[r²SCAN on HSE06 geometries] cassiterite (SnO2), Ru on the Sn site, charge +1, spin 3/2, about D2h symmetry, nucleus: Sn with 6 O at 2.06 to 2.13 Å, 3.74 Å from the atom with the most spin, mean of 4 alike (remark: the isotropic part lacks core polarization): ¹¹⁹Sn isotropic hyperfine parameter = -9.94 MHz, anisotropic ¹¹⁹Sn hyperfine coupling constant b (A∥ = a + 2b) = -1.31 MHz